Computed values

crystal & space group & method & remark & largest atomic moment [μB] & magnetisation [T] & lead of parallel spins over the best other order [meV per magnetic atom] \\
\hline
monoclinic FeLi$_{2}$O$_{12}$P$_{4}$ & Pc & r²SCAN+U & the magnetic order is undecided & 3.43 & 0.00 & 0.0 \\